Calculated properties

YAlSi2 [#164] by r²SCAN => N(E) within ~0.2 eV of E_F 0.263 states/eV per atom
Nb7Mo [P4/mmm], +1.5% biaxial strain in the (110) plane by vdW-DF-C09 => N(E) within ~0.2 eV of E_F 1.300 states/eV per atom